We ran r²SCAN on Al2 Au1 Pt2 (P4/mbm, #127) and found that its resistivity times mean free path along worst axis is 20.4 ×10⁻¹⁶ Ω m².
When Ni3 Rh1 Si2 (Pmc2_1, #26) is calculated with r²SCAN, the resistivity times mean free path along worst axis is 37.0 ×10⁻¹⁶ Ω m².
When Al4 Pt1 Y1 (Cmcm, #63) is calculated with r²SCAN, the resistivity times mean free path along worst axis is 37.5 ×10⁻¹⁶ Ω m².
When Fe1 Ni5 V4 (P4/mmm, #123) is calculated with r²SCAN, the resistivity times mean free path along worst axis is 25.0 ×10⁻¹⁶ Ω m².
We ran r²SCAN on Ag1 Ca6 In2 (P4_2/mnm, #136) and found that its resistivity times mean free path along worst axis is 79.6 ×10⁻¹⁶ Ω m².
When CaFe5Si3 (Cmcm) is calculated with r²SCAN, the resistivity times mean free path along worst axis is 28.8 ×10⁻¹⁶ Ω m² and the spin polarisation of current is 47 %.
When Ca2 N3 Re1 (C2/c, #15) is calculated with r²SCAN, the resistivity times mean free path along worst axis is 217 ×10⁻¹⁶ Ω m².
When Al2 Ba1 Mg9 (I4_1/amd, #141) is calculated with r²SCAN, the resistivity times mean free path along worst axis is 30.9 ×10⁻¹⁶ Ω m².
We ran r²SCAN on Pt7Ag5 (Pmm2) and found that its resistivity times mean free path along worst axis is 19.7 ×10⁻¹⁶ Ω m².
When Sr5In (C2/m) is calculated with r²SCAN, the resistivity times mean free path along worst axis is 93.8 ×10⁻¹⁶ Ω m².
We ran r²SCAN on SrPd2Si2 (Fddd) and found that its resistivity times mean free path along worst axis is 18.8 ×10⁻¹⁶ Ω m².
When C3 Ge3 Sc4 Ti2 (C2/c, #15) is calculated with r²SCAN, the resistivity times mean free path along worst axis is 133 ×10⁻¹⁶ Ω m².
We ran r²SCAN on La3 Si2 Zn2 (Immm, #71) and found that its resistivity times mean free path along worst axis is 195 ×10⁻¹⁶ Ω m².
When HfMnIn5 (P4/mmm) is calculated with r²SCAN, the resistivity times mean free path along worst axis is 26.7 ×10⁻¹⁶ Ω m².
When La2 Pd3 Si5 (Ibam, #72) is calculated with r²SCAN, the resistivity times mean free path along worst axis is 42.4 ×10⁻¹⁶ Ω m².
We ran r²SCAN on Au2 Mg1 Zn2 (I4/mmm, #139) and found that its resistivity times mean free path along worst axis is 12.8 ×10⁻¹⁶ Ω m².
We ran r2SCAN+rVV10 on Bi4 Hf1 (P4/mcc, #124) and found that its resistivity times mean free path along worst axis is 21.6 ×10⁻¹⁶ Ω m².
When BaRh2Sn2 (P4/nmm) is calculated with r²SCAN, the resistivity times mean free path along worst axis is 77.6 ×10⁻¹⁶ Ω m².
We ran r2SCAN+rVV10 on La4GaPS2 (P2/m) and found that its resistivity times mean free path along worst axis is 51.2 ×10⁻¹⁶ Ω m².
We ran r²SCAN on Rh3 Sn2 Ti2 (R3m, #160) and found that its resistivity times mean free path along worst axis is 40.6 ×10⁻¹⁶ Ω m² and its spin polarisation of current is 100 %.
When Pd4 Pt1 (R-3m, #166) is calculated with r²SCAN, the resistivity times mean free path along worst axis is 6.78 ×10⁻¹⁶ Ω m² and the spin polarisation of current is -9 %.
We ran r²SCAN on Bi2 Pd6 Pt1 (C2/m, #12) and found that its resistivity times mean free path along worst axis is 19.3 ×10⁻¹⁶ Ω m².
We ran r²SCAN on Cu4 O8 Sr2 Y1 (Cmmm, #65) and found that its resistivity times mean free path along worst axis is 366 ×10⁻¹⁶ Ω m².
We ran r²SCAN on Mg3Pd2In (P4/mmm) and found that its resistivity times mean free path along worst axis is 12.0 ×10⁻¹⁶ Ω m².